free-standing Hf$_{0.5}$Zr$_{0.5}$O$_{2}$ slab (parent phase: polar orthorhombic Pca21, orientation: (011), cation layers: 8), in-plane cell relaxed, areas from the as-cut cell, no adsorbates, polar axis along [001], Hf and Zr on alternating planes, faces identified by the as-cut polarization
functional: r2SCAN+rVV10
remark: not checked against measurements; the film left that phase as it relaxed, and what it became depends on the search
lower principal in-plane strain from the bulk's lattice (positive if tensile): -5.31 %
higher principal in-plane strain from the bulk's lattice (positive if tensile): 2.78 %
energy gained by relaxing the in-plane lattice: 97.5 meV per cation

free-standing ZrO$_{2}$ slab (parent phase: polar orthorhombic Pca21, orientation: (111), cation layers: 2), polar axis [001], clean surfaces, cell relaxed in plane, unrelaxed areas, surfaces named by the polarization before relaxation
functional: r2SCAN+rVV10
remark: not checked against measurements; the film left that phase as it relaxed, and what it became depends on the search
lower principal in-plane strain from the bulk's lattice (positive if tensile): -8.07 %
higher principal in-plane strain from the bulk's lattice (positive if tensile): -5.66 %
energy gained by relaxing the in-plane lattice: 263.0 meV per cation